Computed values

Ti4Mo (P-1) by PBEsol -> density of states within about 0.4 eV of the Fermi level 1.518 states/eV per atom
La<sub>2</sub>Ti<sub>2</sub>O<sub>7</sub> (C2/m, No. 12), (110) surface plane, 5.8 Å thick film by HISS -> ionization energy 7.61 eV
In<sub>5</sub>NAs<sub>3</sub>Sb (R3m, No. 160), Te substitutional on Sb, on 1 of 4 sublattice sites by r2SCAN -> substitution energy -0.56 eV
CsCaSbCl6 (P312), (11-20) surface, 14.0 Å film by PBEsol+D3(BJ) -> electron affinity 3.38 eV
V<sub>8</sub>Pt (I4/mmm, No. 139) by PET-OMat-S (machine-learned potential) -> volume 13.6 Å³/atom
Cu<sub>2</sub>SnP<sub>2</sub> (P-3m1, No. 164) by PBEsol -> density of states within about 0.2 eV of the Fermi level 0.435 states/eV per atom
V<sub>2</sub>Ir<sub>3</sub>Zn (P4/mmm, No. 123), Cu substitutional on Zn, on 1 of 4 sublattice sites by r2SCAN -> density of states within about 0.4 eV of the Fermi level 0.832 states/eV per atom
LaRhSb2, (100) film, about 13 Å thick (on the ordered crystal's own axes), with Sm for the outermost La by PBEsol -> mean distance to the nearest neighbour 2.800 Å, height between the outermost atoms 11.27 Å, distance from a replaced site to the nearest atom of the rest of the film 3.138 Å
ZrHfTa<sub>3</sub>Co (I4/mmm, No. 139) by r2SCAN -> density of states within about 0.4 eV of the Fermi level 1.088 states/eV per atom, energy of mixing from ZrHf4Co and ZrTa4Co in the P4/mmm structure 7.069 meV/atom
PdIn (P6/mmm), Mg substituting for In (site 2 of 2), 1 in 18 by PET-OMat-S (machine-learned potential) -> substitution energy -0.15 eV
MgIrAgIn (F-43m, No. 216), (110) surface plane, 9.1 Å thick film by LDA (VWN) (remark: doubtful: it includes the strain energy of another functional's geometry) -> surface energy 1.26 J/m2
Nb3In (Pm-3n), Bi substituting for Nb, 1 in 24 by LDA -> density of states within about 0.4 eV of the Fermi level 1.058 states/eV per atom
BaNi3 (R-3m), (11-20) surface, 6.1 Å film by PBEsol+SOC (remark: doubtful: it includes the strain energy of another functional's geometry) -> surface energy 1.33 J/m2
Ba<sub>2</sub>GaBi<sub>5</sub> (I4mm, No. 107), Al substitutional on Ga, on 1 of 4 sublattice sites by SG4 (remark: doubtful) -> substitution energy 0.42 eV
Ni3Si (I4/mmm), (100) surface, 8.7 Å film by HSE06 -> work function 4.65 eV
HfZrO (P3m1, No. 156) by WC (remark: doubtful: it includes the strain energy of another functional's geometry) -> formation energy -1.89 eV/atom